## Y2RhSi2 in C2/m, no spin
r²SCAN+rVV10 results
mass per unit volume: 5.74 g/cc
energy of cohesion: 5.87 eV/atom
D(E_F): 0.588 per eV per atom

## tristrontium aluminate (Sr3Al2O6) in P2_1/c
r²SCAN+rVV10 results
mass per unit volume: 3.79 g/cc
energy relative to competing phases: 169 meV atom⁻¹
energy of cohesion: 5.86 eV/atom

## Ni7SnB16O32 in C2
r²SCAN+U results
mass per unit volume: 4.49 g/cc
energy relative to competing phases: 64 meV atom⁻¹

## Ga16Co3Y4 in P4/mmm
r²SCAN results
mass per unit volume: 6.95 g/cc
energy relative to competing phases: -10 meV atom⁻¹
energy of cohesion: 3.82 eV/atom
D(E_F): 0.16 per eV per atom